Simulation summary

crystal & case & functional & remark & highest overall barrier between any state and a later state, with the desorption step counted [eV] \\
\hline
α-cristobalite SiO$_2$(101) at a surface fluorine density of 4.9 nm⁻² & ligand transfer F* + Htfac → tfac* + HF (tfac = trifluoroacetylacetonate), which hands tfac to a top Si atom (originally bonded to 3 O and 1 F), cell area 1.63 nm² & ωB97M-V//r2SCAN+rVV10 & r2SCAN+rVV10 missed its lab check on barriers; the product has a lower form & 1.36 \\